CdSSeZn (Pmm2, No. 25), ε_[001] = +0.8%, uniaxial; PET-MAD-S 1.6 (machine-learned potential); lowest zone-centre optic mode frequency (negative when imaginary): 62.24 cm-1
CoHf2Ni2Si4 (Imm2, No. 44); MS2; mean atomic volume: 15 Å^3/atom